First-principles data

Calculations on P42/nmc tetragonal Hf0.5Zr0.5O2, Ca on 3.12% of cation sites, compensating O vacancies on 1.56% of O sites (clamped to the polar phase's (001) plane at -1% biaxial strain, in its own lowest orientation, one quasi-random Zr16Hf15CaO63 cell) with GGA-PBEsol (remark: the same calculation in r2SCAN+rVV10 missed its lab check) yield an energy relative to the polar orthorhombic Pca2_1 film of 34.5 meV per formula unit.
With r2SCAN on r2SCAN+rVV10 geometries, we obtain for one Kr atom in hydrogenated amorphous silicon nitride (SiN:H) with 20% H (modelled as Si44N62H26) (at one cell's bottleneck, in a ring of 9 Si and 9 N atoms, centred 1.71 Å from the nearest atom of the undisturbed glass, closest contact Kr to H 2.30 Å) (remark: not checked against measurements; the glass is a bond-switching model) an ETS − E_gas for permeation (TS: highest point of the easiest path through the glass, gas: free-gas reference state) of 2.47 eV and a migration barrier from the lowest-energy site to the highest saddle point on the most favorable path through the glass of 2.59 eV.
With binary-encounter-Bethe (BEB) theory on Hartree-Fock orbitals with an ωB97M-V threshold, we obtain for gaseous AlFBr2 (name: dibromofluoroaluminium) (remark: not checked against measurements) a total electron-impact ionization cross section at 12 eV of 0.103 Å², a total electron-impact ionization cross section at 15 eV of 1.51 Å², a total electron-impact ionization cross section at 20 eV of 4.17 Å², a total electron-impact ionization cross section at 30 eV of 7.59 Å², a total electron-impact ionization cross section at 50 eV of 10.2 Å² and a total electron-impact ionization cross section at 70 eV of 10.6 Å².
With ωB97M-V//ωB97X-D3(BJ), we obtain for the gas-phase dissociative electron attachment e⁻ + Hf(CH2SiMe3)Cl3 → Hf(CH2SiMe3)Cl2⁻ + Cl (remark: not checked against measurements) an Eth (thermochemical, 0 K) of 4.30 eV.
Calculations on Ru_i in amorphous Ta2O5 (Fermi level at mid-gap) with r2SCAN+rVV10 on r2SCAN geometries (remark: not checked against measurements; a learned potential made the glass) yield an energetically favoured charge state of 3 e.
With ωB97M-V/SMD//B3LYP-D4, we obtain for the fifth transition state in the aqueous cleavage of the Si-N bond of Si(NH2)2(OH)-NHSiH3 (a cluster model of silicon nitride) by H2SO4 (3 further explicit waters, etchant at 1 mol/L, its parts already together, associative path; at this point: Si-O forms) a Wiberg bond index (WBI) for the Si-N bond to the departing group of 0.53, a partial charge on the central Si from IAO population analysis of 1.79 e, a partial charge on the leaving nitrogen from intrinsic atomic orbital analysis of -0.94 e and a Wiberg bond index (WBI) for the incipient Si–O bond of 0.11.
Calculations on germanium (space group Fd-3m, no. 227) (under a constant hydrostatic pressure of 4 GPa, in shear on (111) along [11-2], other stresses relaxed, stress and strain counted from the hydrostatic state) with GGA-PBEsol (remark: not checked against measurements) yield a theoretical shear strength at the first true-stress peak of 4.47 GPa and an engineering shear strain at peak shear stress of 21 %.
With r2SCAN+rVV10, we obtain for bixbyite Y2O3(111) with 3.1 bridging OH nm⁻², after Cl substitution of 2.1 OH nm⁻² (1.94 nm² cell) an avg. Bader partial charge prior to modification, surface Y binding 1 added Cl of 2.23 e, a q_Y from Bader analysis, averaged over surface Y with 1 bonded added Cl, after modification of 2.21 e, a pre-modification average Y–O back-bond distance (bonds that remain unbroken) at surface Y sites that bind 1 added Cl of 2.276 Å and an average length of the unbroken Y–O back bonds after surface modification, for surface Y atoms with 1 added Cl attached of 2.265 Å.
With r2SCAN+rVV10, we obtain for polar orthorhombic HfO2 (space group Pca2_1) with 12.5% of the cations replaced by La and 12.5% by Ta (stress-free, one quasi-random Hf24La4Ta4O64 cell) (remark: not checked against measurements; the polar phase is strongly distorted) an average high-frequency dielectric constant ε∞ of 4.75.
Calculations on an In atom (neighbours O at 2.09, 2.16, 2.21, 2.24 and 2.25 Å; H at 1.97 Å; nearest metal In at 3.19 Å; 1.97 Å from the defect) at an O vacancy holding one H (charge 0; as H on metal; the missing O was bonded to 2 In and 1 Ga; nearest metals In at 2.0 Å, Zn at 2.2 Å, Zn at 2.6 Å, Zn at 2.7 Å and Ga at 2.9 Å) in a-InGaZnO4 obtained at a quenching rate of 270 K ps⁻¹ with r²SCAN (remark: not checked against measurements; a learned potential made the glass; it may ionize in a larger cell; this method's Ga and In couplings were 30 to 70% too small in two measured radicals; the isotropic part lacks core polarization) yield a ¹¹⁵In Fermi contact hyperfine coupling of 46.3 MHz, a smallest-magnitude eigenvalue of the In-115 hyperfine matrix of 40.8 MHz, an A_mid(¹¹⁵In) (hyperfine principal value of intermediate magnitude) of 41.9 MHz and a largest-magnitude principal value of the ¹¹⁵In hyperfine tensor of 56.3 MHz.
With binary-encounter-Bethe (BEB) theory on Hartree-Fock orbitals with an ωB97M-V threshold, we obtain for gaseous SiCl3(NCO) (name: trichloro(isocyanato)silane) (remark: not checked against measurements) a total electron-impact ionization cross section at 100 eV of 14.3 Å², a total electron-impact ionization cross section at 200 eV of 11.5 Å², a total electron-impact ionization cross section at 500 eV of 6.83 Å² and a total electron-impact ionization cross section at 1000 eV of 4.15 Å².
Calculations on perovskite SrTiO3 with 1 Zr for Ti in 4 formula units ((111) film at 0% biaxial strain, space group P1, pseudocubic axes a ≤ b ≤ c, single domain at 0 K and fixed strain) with r2SCAN+rVV10 with PBEsol's Born charges and ε∞ (remark: this method missed its lab check; for one orientation of the dopants; the cell is polar, so this may be a frozen ferroelectric's response; omits the quantum motion that keeps real SrTiO3 non-polar) yield a mean static relative permittivity of 101, an out-of-plane static κ of 88.6, a static κ along the a axis of 121, a static relative permittivity along the b axis of 134 and a static dielectric constant along c of 48.9.
Calculations on the reaction ZnHI(g) + e⁻ → ZnI(g) + H⁻(g) with PBE0-D3(BJ)//ωB97X-D3(BJ) (remark: not checked against measurements) yield an Eth (thermochemical, 0 K) of 2.51 eV.
With rev-vdW-DF2, we obtain for the reaction Al(CH3CH(CH2)CH3)3Cl* → Al(CH3CH(CH2)CH3)2Cl* + CH3CH(CH2)CH3* on Al-terminated Al3Ti(110) (remark: this method missed its lab check; no saddle, as the path falls straight to the products) an Ea along the proposed path (from the adsorbed reactant) of 0.32 eV.
Calculations on Mg-Zr co-doped wurtzite Al0.75Sc0.25N with 2.08% Mg and 2.08% Zr on the cation sites (stress-free, one quasi-random Al34Sc12ZrMgN48 cell) with GGA-PBEsol yield an ε⊥^S (static, E ⊥ c) of 9.79 and a static dielectric constant parallel to c at constant strain, ε∥^S of 13.20.
Calculations on CH3N(CH3)CHCH(CH3)O_ads → CH3N(CH2)CHCH(CH3)O_ads + H_ads on silicon-terminated NiSi2(111) with harmonic transition-state theory on rev-vdW-DF2 (remark: this method missed its lab check on barriers; no saddle was found on the path) yield a lg(k_fwd/s⁻¹) at 200 °C of 5.1, a lg(k_fwd/s⁻¹) at 300 °C of 6.5, a lg(k_fwd/s⁻¹) at 400 °C of 7.5 and a log10 of the site-normalized backward rate constant in s⁻¹ at unit coverages, 300 °C of 4.1.
With r²SCAN, we obtain for hydrogen at an interstitial site (H_i) in gallium phosphide (in the lowest form on its migration path) (remark: not checked against measurements) a ΔV_rel (q = -1, EF = EV) of 2.3 Å^3 and a charge-state -1 relaxation volume, Fermi level pinned to the conduction band edge of 5.4 Å^3.
With HSE06 (partly with r2SCAN force constants) + T-matrix and Boltzmann transport, we obtain for a substitutional sulfur impurity (SC) in cubic diamond (carbon) (charge +2, no free-carrier scattering, 1e20 defects/cm³) (remark: the same calculation in r2SCAN missed its lab check on dopants that give free carriers; from a small supercell, whose images affect the defect strongly) a mode-averaged phonon-defect scattering rate at ν = 4 THz of 0.14 ns⁻¹, a mode-averaged phonon-defect scattering rate at ν = 6 THz of 0.81 ns⁻¹, a mode-averaged phonon-defect scattering rate at ν = 8 THz of 3.2 ns⁻¹, a mode-averaged phonon-defect scattering rate at ν = 12 THz of 53 ns⁻¹, a mode-averaged phonon-defect scattering rate at ν = 16 THz of 150 ns⁻¹ and a mode-averaged phonon-defect scattering rate at ν = 24 THz of 74 ns⁻¹.
Calculations on the reaction Si-N + H2 → Si-H + H-N of one molecule with one Si-N bond in a-SiOCN (11 at.% H, Si40O40N18C10H14 supercell) (at one 1.73 Å bond picked as typical, with the attacked Si bonded to 2 O, 1 N and 1 C, and the leaving N to 3 Si at angles of 116° and 118° to the bond) with r2SCAN+rVV10 (remark: this method missed its lab check on reaction energies; the glass is a bond-switching model; the attacked bond doesn't fully break) yield an overall reaction energy from the free gas molecule and guest-free glass to the product (negative if downhill) of 1.72 eV.
Calculations on the reaction SiH3* + H* → SiH2* + H2(g) (elimination from an adsorbed fragment; the group's H leaves with the other site's H, and its Si atom bonds to that site) at an atom of a step's edge and the lower terrace's nearest (C-SiH3 and Si-H) on otherwise H-terminated 4H-SiC(0001) with bilayer steps (2.62 nm² cell) with RPBE//r2SCAN+rVV10 (remark: not checked against measurements; a lower path may exist) yield an energy barrier measured from the start of the path of 2.72 eV and a reverse activation energy from the adsorbed products of 2.29 eV.
With r2SCAN+rVV10, we obtain for Mg-Hf co-doped wurtzite Al0.67Sc0.33N with 2.08% Mg and 2.08% Hf on the cation sites (stress-free, one quasi-random Al30Sc16HfMgN48 cell, uniform polarization reversal through the layered hexagonal structure) (remark: not checked against measurements) a ΔEsw (switching barrier) of 68.7 meV per formula unit, an energy of the switched state referenced to the as-built state, dopants staying on the same sites of 4.6 meV per formula unit and a c-axis spontaneous polarization, half the polarization change on switching of 107.0 μC/cm².
With LAK + Boltzmann transport with a constant mean free path, we obtain for Ag2ScAl (space group Fm-3m, no. 225) (r2SCAN structure) (remark: the same calculation in r2SCAN missed its lab check) a normal Hall coefficient at 295 K (low field, negative for n-type conduction) of 2.68 ×10⁻¹⁰ m³/C.
Calculations on SiH3SiH2SiH2 adsorbed on Si-terminated tetragonal MoSi2(112) with RPBE//rev-vdW-DF2 (remark: the same calculation in rev-vdW-DF2 missed its lab check) yield a formation energy w.r.t. SiH4(g) + H2(g) of -0.19 eV.
With GGA-PBEsol, we obtain for Zn-Si co-doped wurtzite AlN with 12.5% Zn and 12.5% Si on the cation sites (stress-free, one quasi-random Al36Zn6Si6N48 cell, lowest unconstrained path found for polarization reversal in 48 formula units) (remark: not checked against measurements) a ΔEsw (switching barrier) of 81.2 meV per formula unit.